First-principles data

| formula | symmetry | system | functional | remark | result |
|---|---|---|---|---|---|
| rubidium silver fluoride (RbAgF3) | I4/mcm, #140 | O at the F position (site 2 of 2), 16.7% O-doped | DFT-PBEsol | - | N(E) within ~0.4 eV of E_F 0.366 states/eV per atom |
| niobium boride (Nb3B2) | P4/mbm, #127 | Lu at the Nb position (6-fold site), 16.7% Lu-doped | rSCAN | - | N(E) within ~0.4 eV of E_F 0.467 states/eV per atom |
| lithium scandium ruthenium oxide (LiScRu2O6) | Pmc2_1, #26 | - | SevenNet-l3i5 (machine-learned potential) | - | volume per atom 10.4 Å^3/atom |
| Cs2CaZn2Se2S2 | C2/m | - | WC | - | formation energy -1.24 eV per atom |
| CuInTe2 | Pmn21 | Mg substituting for Cu, 1 in 8 | DFT-r2SCAN | - | lattice constant a 4.467 angstrom; cell parameter along the b axis 8.930 angstrom; length of lattice vector c 6.264 angstrom; mean distance between the dopant and its 4 nearest neighbours 2.799 angstrom; relative change in volume per atom 2.556 % |
| intermetallic Ag3ZnAl6 (10-10) | P-3m1, #164 | film 10.2 angstroms in thickness | PET-OMAD-S (machine-learned potential) | - | γ_surf 0.93 J m⁻² |
| UPd2Ge2 | I4/mmm | - | DFT-HSE06 | not the ground state | computed bandgap 0.00 eV |
| intermetallic Y6Ru5Ag (001) | Immm, #71 | film 14.3 angstroms in thickness | TASK | - | N(E) within ~0.2 eV of E_F 0.696 states/eV per atom |
| scandium zirconium germanide (ScZrGe4) | Amm2, #38 | (010) slab, film 7.6 angstroms in thickness | DFT-PBEsol | - | γ_surf 1.74 J m⁻² |
| intermetallic SrCu | - | (11-20) slab, ca. 8 Å thick, outermost copper exchanged for gold | DFT (LDA) | - | WF 3.26 eV |
| TaNb2 | I4/mmm | (001) surface, 19.7 Å film | DFT-PBEsol | - | WF 3.76 eV |
| calcium rhodium gallium silicide (CaRh2GaSi) | P4/nmm, #129 | (100) slab, film 6.2 angstroms in thickness | SOGGA | doubtful: it includes the strain energy of another functional's geometry | γ_surf 1.58 J m⁻² |
| intermetallic La2Pd2Cu | Immm, #71 | - | DFT-PBEsol | - | N(E) within ~0.2 eV of E_F 0.759 states/eV per atom; Voigt–Reuss–Hill shear modulus 20.37 GPa; modulus of elasticity (Hill average) 56.78 GPa; Poisson's ratio (Voigt–Reuss–Hill average) 0.394; polycrystalline longitudinal sound velocity 3.676 km s⁻¹; v_t (polycrystal) 1.540 km s⁻¹ |
| Sc3VRu4 | P4/mmm | (110) surface, 4.4 Å film | r2SCAN+SOC | - | WF 3.16 eV |
| alpha-rubidium azide | I4/mcm, #140 | Ra at the Rb position, 1 out of 8 | DFT-r2SCAN | - | lattice constant a 6.280 angstrom; length of lattice vector c 7.626 angstrom; mean distance between the dopant and its 8 nearest neighbours 2.988 angstrom; relative change in volume per atom 1.457 % |
| intermetallic Ba3In3Ga2 | P6_3/mmc, #194 | neutral Ga vacancy, 32-atom simulation cell | DFT-r2SCAN | - | avg. 1NN radial relaxation around the defect (+ outward, − inward) -0.142 angstrom; maximum host-atom displacement 0.278 angstrom |
| rubidium potassium iodide (RbK2I3) | Immm, #71 | Ba at the K position, 1 out of 10 | PBEsol+D3 | - | computed maximum gap around the Fermi energy 3.761 eV; computed occupied-unoccupied gap 0.000 eV |
| Y4C5 | Pbam | Zr substituting for Y (5-fold site), 1 in 16 | DFT-r2SCAN | - | lattice constant a 6.566 angstrom; cell parameter along the b axis 11.84 angstrom; length of lattice vector c 3.666 angstrom; relative change in volume per atom -1.614 % |
| Sn4GeTe5 | R-3m | (11-20) surface, 4.4 Å film | DFT (LDA) | - | electron affinity χ 4.11 eV |
| lanthanum lutetium niobium oxide (LaLu5Nb2O14) | C2/m, #12 | - | DFT-HSE06 | - | crystal density 8.294 g/cm³; average nearest-neighbor distance 2.071 angstrom; lattice constant a 7.333 angstrom; cell parameter along the b axis 10.44 angstrom; length of lattice vector c 7.449 angstrom; β angle of the conventional unit cell 90.04 degrees |
| Sc2Si2O7 | P21/c | - | AM05 | - | computed bandgap 4.54 eV |
| cadmium mercury selenide (Cd5HgSe6) | P31m, #157 | Au at the Cd position (site 2 of 2), 1 out of 15 | MACE-MPA-0 (machine-learned potential) | - | energy of substitution 1.52 eV |
| intermetallic Ti3Ni (001) | Cmcm, #63 | film 6.1 angstroms in thickness | HSE12s | - | WF 3.98 eV |
| TaW2S4Se2 | Cm | neutral S vacancy (site 2 of 4), 27-atom cell | DFT-PBEsol | - | N(E) within ~0.4 eV of E_F 0.356 states/eV per atom |